Calculated properties

ferroelectric orthorhombic HfO2, W substitutional on Hf, charge -1, spin 3/2, about C1 symmetry, nucleus: O with 2 Hf at 2.01 to 2.11 Å and 1 W at 2.07 Å, 2.07 Å from the atom with the most spin by HSE06 hybrid DFT (remark: the electron may be partly the host's own; the sign means little, as η is near 1) → quadrupole coupling eQVzz/h of ¹⁷O -2.33 MHz, field-gradient asymmetry η 0.94